Formula & Symmetry & Case & Method & Remark & Result \\
\hline
SnGe4SiN8 & Pm & -2.4% uniaxial strain along [100] & PBEsol & - & ΔE vs. the undeformed cell 3.603 meV per atom; uniaxial normal stress (compression negative) -3.642 GPa \\
L21 Ni2MnSn & - & biaxially strained by +1.6% in the (111) plane, cell otherwise fixed & MACE-MPA-0 (machine-learned potential) & - & ΔE vs. the undeformed cell 7.450 meV per atom; mean in-plane normal stress in the tension-positive convention 5.106 GPa \\
AlInGa2O6 & P-3m1 & +1.5% biaxial strain in the (10-10) plane, other dimensions held & PBEsol & doubtful: it includes the strain energy of another functional's geometry & ΔE vs. the undeformed cell 9.264 meV per atom \\
HfZrCSe & R3m & +2.4% biaxial strain in the (0001) plane & PBE & doubtful: it includes the strain energy of another functional's geometry & ΔE vs. the undeformed cell 0.481 meV per atom \\
La2Ti2O7 pyrochlore & - & uniaxial strain ∥ [110]: +1% & r²SCAN & - & ΔE vs. the undeformed cell 0.879 meV per atom; uniaxial normal stress (compression negative) 2.402 GPa \\
thortveitite-type In2Si2O7 & - & under biaxial strain of +1% in the (001) plane & PBEsol & - & ΔE vs. the undeformed cell 1.435 meV per atom; mean in-plane normal stress in the tension-positive convention 2.020 GPa \\
Pb2Hg2SeTe3 & Cm & uniaxial strain ∥ [010]: +2.4% & PBE & - & ΔE vs. the undeformed cell 1.847 meV per atom; uniaxial normal stress (compression negative) 0.681 GPa \\
CdTe & - & under biaxial strain of -1% in the (110) plane & PET-OMAD-S (machine-learned potential) & - & ΔE vs. the undeformed cell 1.348 meV per atom; mean in-plane normal stress in the tension-positive convention -0.638 GPa \\
WMoS4 & - & 2D sheet, in-plane uniaxial ε = +1.5%, ⊥ shortest lattice translation & PBEsol & - & ΔE vs. the undeformed cell 2.643 meV per atom; 2D uniaxial stress σ (positive in tension) 1.997 N/m \\
InGa2Al2As5 & I-4m2 & under biaxial strain of +1% in the (001) plane & GFN1-xTB (tight binding) & - & ΔE vs. the undeformed cell 0.927 meV per atom; mean in-plane normal stress in the tension-positive convention 0.623 GPa \\
Ni4GeSi3 & P2_1 & under biaxial strain of -3% in the (001) plane & CHGNet 0.3.0 (machine-learned potential) & - & ΔE vs. the undeformed cell 6.277 meV per atom; mean in-plane normal stress in the tension-positive convention -2.937 GPa \\
Au3Ag4In5 & Cm & under biaxial strain of -0.75% in the (010) plane & PBEsol & doubtful & ΔE vs. the undeformed cell 0.670 meV per atom \\
Mo4GaSe8 & F-43m & -0.5% biaxial strain in the (111) plane & PET-OMat-S (machine-learned potential) & - & ΔE vs. the undeformed cell 0.457 meV per atom; mean in-plane normal stress in the tension-positive convention -0.727 GPa \\
AsSI & Pnma & under biaxial strain of +1% in the (001) plane & rev-vdW-DF2 & - & ΔE vs. the undeformed cell 0.752 meV per atom; mean in-plane normal stress in the tension-positive convention 0.478 GPa \\
GaSbSe2Te & - & 2D sheet, under an in-plane biaxial strain of +4.5% & PET-MAD-S 1.6 (machine-learned potential) & - & ΔE vs. the undeformed cell 30.38 meV per atom; mean normal membrane stress (tension positive) 3.760 N/m \\
LiSrTiH6 & F-43m & uniaxial strain ∥ [111]: -2% & PET-OMat-S+D3(BJ) (machine-learned potential) & - & ΔE vs. the undeformed cell 0.883 meV per atom; uniaxial normal stress (compression negative) -1.138 GPa \\